DFT results

Compound	Space group	Case	Theory	Remark	Result
ordered Zn0.5Cd0.5S0.5Se0.5	Cm	at 0.5 GPa	DFT-PBEsol	-	volume per atom 23.3 Å3/atom
ordered In0.25Al0.5Ga0.25As0.5Sb0.5	Pm	-1.5% biaxial strain in the (010) plane	PET-OMAD-S (machine-learned potential)	-	lowest optical-branch frequency at the BZ center (negative for an imaginary mode) 34.88 cm-1
Ir2SbAsSe2	P21	-	WC	-	calculated band-gap energy 0.94 eV
Ge1 P1 Te3	R-3	-1.5% biaxial strain in the (0001) plane	r²SCAN+D3(BJ)	doubtful: it relaxed to a cell whose proportions differ from the given one's by over 8%	elastic strain energy 2.812 meV/atom; half-trace of the in-plane stress tensor (compression negative) -0.941 GPa
Ti2RuAl	Immm	-	DFT-r2SCAN	-	ρ(300 K) 35.2 μΩ cm
Cs2 In1 S4 Sc1	P-3m1	-	DFT-r2SCAN	-	electron effective mass 0.84 m_0
Nb3 Ta2 Zr1	P4/mmm	-	SevenNet-0 (machine-learned potential)	-	ΔHf 0.05 eV atom⁻¹
2H-tungsten(IV) sulfide	P63/mmc	+3.6% shear strain between [0001] and [11-20]	PET-OMAD-S+D3(BJ) (machine-learned potential)	-	elastic strain energy 1.727 meV/atom; tangential stress 0.866 GPa
ordered Cs0.5K0.5InPb	P4mm	+2.25% shear strain between [100] and [001]	r²SCAN+rVV10	doubtful	DOS within ~0.2 eV of EF 0.175 states/eV per atom
Co1 Cu2 N1 Pd1	P4/mmm	-4.5% biaxial strain in the (001) plane, other dimensions held	DFT-PBEsol	-	net magnetization 0.27 Bohr magnetons per atom
CuAlSiSe4	I-4	-	DFT-PBEsol	-	elastic stiffness coefficient c33 72.03 GPa; elastic stiffness coefficient c44 37.90 GPa; ν (Hill average) 0.244; aggregate compressional wave velocity VP 4.300 km s⁻¹; polycrystalline shear wave velocity 2.502 km s⁻¹; Debye temperature from elastic constants 295.0 K
hcp indium metal	P63/mmc	-	DFT-PBEsol	-	basal-plane ρλ 7.832 10⁻¹⁶ Ω m²; (ρλ)_c 6.452 10⁻¹⁶ Ω m²
Ba2YZrO6	C2/m	+2.4% biaxial strain in the (001) plane	DFT-HSE06	-	volume per atom 16.3 Å3/atom
B4 Ta3 Zr1	Pmm2	-	DFT-r2SCAN	-	ΔHf -0.84 eV atom⁻¹
ZnGa2HfN4	I-42m	-	PET-OMat-S (machine-learned potential)	without LO-TO splitting	highest Γ-point phonon frequency 711 cm-1
Al1 O6 Pb2 Ta1	Pmm2	-	DFT-PBEsol	-	directionally averaged hole effective mass (harmonic mean) 0.460 m_0